First-principles data

Compound  Symmetry  Method  Absorption cross section per particle volume (C_abs/V) for a small sphere immersed in water, 400 to 700 nm [μm²/μm³]  Absorption cross section per particle volume (C_abs/V) for a small sphere immersed in water, 700 to 1350 nm [μm²/μm³]
monoclinic Ca2HfN4Ta  P2/m  r²SCAN  4.0  28
tetragonal AgCa2NRu  P4/mmm  r²SCAN  31  6.0
Mg2Ir3PtSn4  P-4m2  r²SCAN  18  6.0
cubic Co4ZnZr  F-43m  r²SCAN  14  4.5
tetragonal HfMg2Zr2  I4/mmm  r²SCAN  14  3.9
Sr2GaSn3  Pmm2  r²SCAN  14  10
cubic Rh4SrY  F-43m  r²SCAN  16  2.7
FeIrPt2  Cmmm  r²SCAN  11  3.2
monoclinic AcLaSb4Th2  P2/m  r2SCAN+rVV10  9.5  10
tetragonal AuIn3Pd4  P4/mmm  r²SCAN  31  3.1
tetragonal Ca2Ga4GePd3  P-4m2  r²SCAN  24  4.4
hexagonal B4MgNb  P6/mmm  r²SCAN  15  7.1
Zr2Se2S  C2/c  r²SCAN  18  11
tetragonal Ir5TiY4  P4/mmm  r²SCAN  18  4.6
rhombohedral B2NbO6Yb  R-3  r²SCAN  1.2  1.5
orthorhombic Cu5Ga3Y2  Ibam  r²SCAN  32  3.1